With PBE, we obtain for ZrO2 in Pca21 (+1.6% uniaxial strain along [001], other dimensions held) (remark: doubtful) a CBM effective mass of 1.91 mₑ.
Calculations on ordered W0.25Mo0.75S0.75Se1.25 in P3m1 (-3.6% biaxial strain parallel to (0001)) with LDA (remark: doubtful: the gap is so narrow that the bands may be inverted) yield a CBM effective mass of 0.50 mₑ.
With PBE, we obtain for high quartz (SiO2) ((10-10)-plane biaxial strain: +3%, cell clamped out of plane) a CBM effective mass of 1.04 mₑ. When SiO2 (amorphous) is measured, the electron mass is 0.5 m_e (film, tunnelling effective mass, thermally grown thin oxide, Fowler-Nordheim tunnelling).
With r2SCAN, we obtain for a sheet of GeSb2Se2Te2 (+2% uniaxial strain in its plane, at right angles to a shortest lattice vector) a CBM effective mass of 0.18 mₑ.
Calculations on YSc4In3N8 in Pm (-2% biaxial strain parallel to (001)) with revPBE yield a CBM effective mass of 0.43 mₑ.
Calculations on Sr3HfZrO7 in I4mm with PBEsol yield a CBM effective mass of 0.52 mₑ.
With r²SCAN+rVV10, we obtain for BaPbHf2O6 in P4/mmm (at 5 GPa) a CBM effective mass of 0.79 mₑ.
Calculations on orthorhombic MgGeN2 with PBEsol yield a CBM effective mass of 0.24 mₑ.
Calculations on Be3CdO4 in I-42m with r2SCAN yield a CBM effective mass of 0.39 mₑ.
Calculations on YScGaN3 in Cm with PBE yield a CBM effective mass of 0.28 mₑ.
Calculations on ordered Ba0.5Sr0.5ZrO3 in Amm2 (uniaxial strain ∥ [001]: -1.2%) with PBEsol yield a CBM effective mass of 0.57 mₑ.
With r2SCAN, we obtain for Sc5AlN6 in C2/m (remark: doubtful) a CBM effective mass of 0.28 mₑ.
Calculations on Al3PAs2 in Imm2 with RPBE (remark: doubtful) yield a CBM effective mass of 0.34 mₑ.
With revTPSS, we obtain for Pb3SSeTe in Cm (remark: doubtful) a CBM effective mass of 0.23 mₑ.
Calculations on tetragonal BaO2 in I4/mmm with PBEsol yield a CBM effective mass of 0.56 mₑ.
Calculations on Si2C3 in I-4m2 (uniaxial strain ∥ [001]: +1.2%) with r2SCAN yield a CBM effective mass of 0.36 mₑ.